Computed values

An O atom (bonded to 1 In, 1 Ga and 2 Zn; to 1 Ga and 2 Zn without the defect; 3.52 Å from the defect) at interstitial H (charge -1; as H on metal; nearest metals In at 1.9 Å, In at 2.1 Å, Zn at 2.7 Å, Zn at 2.9 Å and In at 3.1 Å) in amorphous In-Ga-Zn oxide (In:Ga:Zn = 5:1:6) was studied in r2SCAN (remark: not checked against measurements; a learned potential made the glass; usually not the lowest form at this charge; without the cell's charged background, about 0.2 eV higher per unit of positive charge; with the core hole its sign may differ), where its O 1s BE shift (initial state only) vs. mean O BE of the defect-free film equals 0.05 eV and its ΔE$_{B}$(O 1s, initial state) with respect to the same site in the defect-free cell equals 0.19 eV. An O atom (bonded to 3 In and 1 Zn; 2.80 Å from the defect) at an O vacancy (charge +2; the missing O was bonded to 2 In and 1 Ga; nearest metals Ga at 2.2 Å, In at 2.3 Å, In at 2.4 Å, Zn at 3.0 Å and In at 3.0 Å) in amorphous InGaZnO_x (In/Ga/Zn molar ratio 4/1/1) was studied in r2SCAN (remark: not checked against measurements; a learned potential made the glass; includes a lasting rearrangement of the glass; without the cell's charged background, about 0.2 eV higher per unit of positive charge; with the core hole its sign may differ), where its O 1s BE shift (initial state only) vs. mean O BE of the defect-free film equals 0.01 eV and its ΔE$_{B}$(O 1s, initial state) with respect to the same site in the defect-free cell equals 0.12 eV. An O atom (of a hydroxyl; neighbours Zn at 2.06 Å (which has 5 O), Zn at 2.08 Å (4 O), Ga at 2.09 Å (5 O); H at 0.974 Å; 0.97 Å from the defect) at interstitial H (charge -1; as a hydroxyl; nearest metals Zn at 2.5 Å, Ga at 2.6 Å, Ga at 2.6 Å, Zn at 2.7 Å and Zn at 2.9 Å) in amorphous gallium-zinc oxide (1:1 Ga:Zn) was studied in r2SCAN (remark: not checked against measurements; a learned potential made the glass; metals trap two of the electrons; without the cell's charged background, about 0.2 eV higher per unit of positive charge; with the core hole its sign may differ), where its O 1s BE shift (initial state only) vs. mean O BE of the defect-free film equals 0.12 eV and its ΔE$_{B}$(O 1s, initial state) with respect to the same site in the defect-free cell equals 0.49 eV. An O atom (bonded to 2 In and 1 Ga; 3.94 Å from the defect) at an O vacancy holding two H (charge 0; as two H on metals; the missing O was bonded to 3 Ga; nearest metals Ga at 1.9 Å, Ga at 2.3 Å, Ga at 2.4 Å, Ga at 2.9 Å and Ga at 3.0 Å) in amorphous indium-gallium oxide (1:2 In:Ga) was studied in r2SCAN (remark: not checked against measurements; a learned potential made the glass; with the core hole its sign may differ), where its O 1s BE shift (initial state only) vs. mean O BE of the defect-free film equals -0.41 eV and its ΔE$_{B}$(O 1s, initial state) with respect to the same site in the defect-free cell equals -0.09 eV. An O atom (bonded to 3 In and 1 Ga; 3.84 Å from the defect) at an O vacancy holding one H (charge -1; as H on metal; the missing O was bonded to 1 In, 1 Ga and 1 Zn; nearest metals In at 1.7 Å, Ga at 1.8 Å, Ga at 2.7 Å, Ga at 3.1 Å and In at 3.7 Å) in amorphous InGaZnO_x (In/Ga/Zn molar ratio 3/2/1) was studied in r2SCAN (remark: not checked against measurements; a learned potential made the glass; metals trap two of the electrons, and in HSE06 such forms are almost never as stable as charge +1; includes a lasting rearrangement of the glass; without the cell's charged background, about 0.2 eV higher per unit of positive charge; with the core hole its sign may differ), where its O 1s BE shift (initial state only) vs. mean O BE of the defect-free film equals 0.00 eV and its ΔE$_{B}$(O 1s, initial state) with respect to the same site in the defect-free cell equals -0.24 eV. Within r2SCAN, an O atom (neighbours Zn at 1.92 Å (which has 3 O), In at 2.07 Å (6 O), In at 2.14 Å (4 O); 2.65 Å from the defect) at an O vacancy with one H 2.2 Å away (charge -1; as H on metal; the missing O was bonded to 2 In and 1 Ga; the metals nearest to the vacant site are In at 1.4 Å, In at 1.9 Å, Ga at 2.9 Å, Zn at 3.0 Å and Ga at 3.1 Å) in low-density amorphous structure of InGaZnO$_{4}$ at 5.53 grams per cubic centimetre (remark: not checked against measurements; a learned potential made the glass; it may ionize in a larger cell; metals trap two of the electrons, and in HSE06 such forms are almost never as stable as charge +1; without the cell's charged background, about 0.2 eV higher per unit of positive charge; with the core hole its sign may differ) is found to have an O 1s BE shift (initial state only) vs. mean O BE of the defect-free film of -0.66 eV and a ΔE$_{B}$(O 1s, initial state) with respect to the same site in the defect-free cell of -0.67 eV. Within r2SCAN, an O atom (of a hydroxyl; neighbours Ga at 1.90 Å (which has 5 O), Ga at 2.04 Å (6 O); H at 1.000 Å; 1.0 Å from the defect) at interstitial H (charge -1; as a hydroxyl; nearest metals Ga at 2.4 Å, Ga at 2.4 Å, Ga at 2.6 Å, Ga at 2.6 Å and Ga at 2.6 Å) in amorphous-phase Ga$_{2}$O$_{3}$ (remark: not checked against measurements; a learned potential made the glass; metals trap two of the electrons; includes a lasting rearrangement of the glass; without the cell's charged background, about 0.2 eV higher per unit of positive charge; with the core hole its sign may differ) is found to have an O 1s BE shift (initial state only) vs. mean O BE of the defect-free film of -0.04 eV and a ΔE$_{B}$(O 1s, initial state) with respect to the same site in the defect-free cell of 0.66 eV. An O atom (bonded to 3 Ga; to 2 Ga without the defect; 3.50 Å from the defect) at interstitial H (charge +1; as a hydroxyl; nearest metals Ga at 2.3 Å, Ga at 2.5 Å, Ga at 2.6 Å, Ga at 2.7 Å and Ga at 2.9 Å) in amorphous indium-gallium oxide (1:5 In:Ga) was studied in r2SCAN (remark: not checked against measurements; a learned potential made the glass; without the cell's charged background, about 0.2 eV higher per unit of positive charge; with the core hole its sign may differ), where its O 1s BE shift (initial state only) vs. mean O BE of the defect-free film equals -0.20 eV and its ΔE$_{B}$(O 1s, initial state) with respect to the same site in the defect-free cell equals 0.20 eV. An O atom (bonded to 1 In and 2 Ga; 3.98 Å from the defect) at interstitial H (charge -1; as H on metal; nearest metals In at 1.8 Å, In at 3.0 Å, Ga at 3.1 Å, Ga at 3.2 Å and Ga at 3.2 Å) in amorphous In-Ga-Zn oxide (In:Ga:Zn = 1:4:1) was studied in r2SCAN (remark: not checked against measurements; a learned potential made the glass; usually not the lowest form at this charge; includes a lasting rearrangement of the glass; without the cell's charged background, about 0.2 eV higher per unit of positive charge; with the core hole its sign may differ), where its O 1s BE shift (initial state only) vs. mean O BE of the defect-free film equals 0.19 eV and its ΔE$_{B}$(O 1s, initial state) with respect to the same site in the defect-free cell equals -0.29 eV. An O atom (bonded to 1 In and 2 Ga; 2.81 Å from the defect) at interstitial H (charge -1; as a hydroxyl; nearest metals In at 2.6 Å, Ga at 2.7 Å, In at 2.8 Å, Ga at 2.8 Å and In at 2.8 Å) in amorphous In-Ga-Zn oxide (In:Ga:Zn = 2:2:1) was studied in r2SCAN (remark: not checked against measurements; a learned potential made the glass; metals trap two of the electrons, and in HSE06 such forms are almost never as stable as charge +1; includes a lasting rearrangement of the glass; without the cell's charged background, about 0.2 eV higher per unit of positive charge; with the core hole its sign may differ), where its O 1s BE shift (initial state only) vs. mean O BE of the defect-free film equals 0.36 eV and its ΔE$_{B}$(O 1s, initial state) with respect to the same site in the defect-free cell equals -0.34 eV. Within r2SCAN, an O atom (bonded to 2 In and 1 Ga; 3.79 Å from the defect) at an O vacancy with one H 3.1 Å away (charge -1; as H on metal; the missing O was bonded to 1 Ga and 2 Zn; the metals nearest to the vacant site are Zn at 1.6 Å, Ga at 1.6 Å, Zn at 2.2 Å, Zn at 2.6 Å and In at 3.3 Å) in amorphous InGaZnO_x (In/Ga/Zn molar ratio 2/1/1) (remark: not checked against measurements; a learned potential made the glass; the structure isn't a minimum in HSE06; it may ionize in a larger cell; metals trap two of the electrons, and in HSE06 such forms are almost never as stable as charge +1; without the cell's charged background, about 0.2 eV higher per unit of positive charge; with the core hole its sign may differ) is found to have an O 1s BE shift (initial state only) vs. mean O BE of the defect-free film of -0.11 eV and a ΔE$_{B}$(O 1s, initial state) with respect to the same site in the defect-free cell of -0.08 eV. Within r2SCAN, an O atom (bonded to 1 Ga and 2 Zn; 3.44 Å from the defect) at an O vacancy (charge 0; the missing O was bonded to 2 Ga and 1 Zn; nearest metals Ga at 1.6 Å, Zn at 1.8 Å, Ga at 2.3 Å, Ga at 2.5 Å and Zn at 3.4 Å) in amorphous gallium-zinc oxide (2:1 Ga:Zn) (remark: not checked against measurements; a learned potential made the glass; with the core hole its sign may differ) is found to have an O 1s BE shift (initial state only) vs. mean O BE of the defect-free film of -0.65 eV and a ΔE$_{B}$(O 1s, initial state) with respect to the same site in the defect-free cell of -0.02 eV. An O atom (of a hydroxyl; neighbours Ga at 1.83 Å (which has 4 O), Zn at 2.11 Å (5 O), In at 2.47 Å (4 O); H at 1.015 Å; 1.02 Å from the defect) at interstitial H (charge -1; as a hydroxyl; nearest metals Ga at 2.3 Å, Zn at 2.6 Å, Ga at 2.6 Å, In at 2.8 Å and In at 2.8 Å) in amorphous InGaZnO_x (In/Ga/Zn molar ratio 2/1/3) was studied in r2SCAN (remark: not checked against measurements; a learned potential made the glass; metals trap two of the electrons, and in HSE06 such forms are almost never as stable as charge +1; includes a lasting rearrangement of the glass; without the cell's charged background, about 0.2 eV higher per unit of positive charge; with the core hole its sign may differ), where its O 1s BE shift (initial state only) vs. mean O BE of the defect-free film equals 0.19 eV and its ΔE$_{B}$(O 1s, initial state) with respect to the same site in the defect-free cell equals -0.22 eV. An O atom (bonded to 2 In and 1 Ga; 2.48 Å from the defect) at interstitial H (charge -1; as a hydroxyl; nearest metals In at 2.4 Å, In at 2.5 Å, In at 2.5 Å, In at 2.9 Å and Ga at 3.2 Å) in amorphous indium-gallium oxide (2:1 In:Ga) was studied in r2SCAN (remark: not checked against measurements; a learned potential made the glass; it may ionize in a larger cell; metals trap two of the electrons, and in HSE06 such forms are almost never as stable as charge +1; includes a lasting rearrangement of the glass; without the cell's charged background, about 0.2 eV higher per unit of positive charge; with the core hole its sign may differ), where its O 1s BE shift (initial state only) vs. mean O BE of the defect-free film equals -0.14 eV and its ΔE$_{B}$(O 1s, initial state) with respect to the same site in the defect-free cell equals 0.27 eV. Within r2SCAN, an O atom (bonded to 2 Ga and 1 Zn; 2.57 Å from the defect) at an O vacancy with one H 2.5 Å away (charge -1; as H on metal; the missing O was bonded to 1 Ga and 2 Zn; the metals nearest to the vacant site are Zn at 1.3 Å, Ga at 1.7 Å, Ga at 2.8 Å, Zn at 2.9 Å and Zn at 3.4 Å) in amorphous In-Ga-Zn oxide (In:Ga:Zn = 1:3:6) (remark: not checked against measurements; a learned potential made the glass; metals trap two of the electrons, and in HSE06 such forms are almost never as stable as charge +1; without the cell's charged background, about 0.2 eV higher per unit of positive charge; with the core hole its sign may differ) is found to have an O 1s BE shift (initial state only) vs. mean O BE of the defect-free film of -0.17 eV and a ΔE$_{B}$(O 1s, initial state) with respect to the same site in the defect-free cell of 0.23 eV. Within r2SCAN, an O atom (bonded to 4 Zn; 3.64 Å from the defect) at interstitial H (charge -1; as a hydroxyl; nearest metals Zn at 2.4 Å, Zn at 2.6 Å, Zn at 2.6 Å, Zn at 2.6 Å and Zn at 2.7 Å) in amorphous gallium-zinc oxide (1:2 Ga:Zn) (remark: not checked against measurements; a learned potential made the glass; metals trap two of the electrons, and in HSE06 such forms are almost never as stable as charge +1; includes a lasting rearrangement of the glass; without the cell's charged background, about 0.2 eV higher per unit of positive charge; with the core hole its sign may differ) is found to have an O 1s BE shift (initial state only) vs. mean O BE of the defect-free film of 0.00 eV and a ΔE$_{B}$(O 1s, initial state) with respect to the same site in the defect-free cell of 0.00 eV.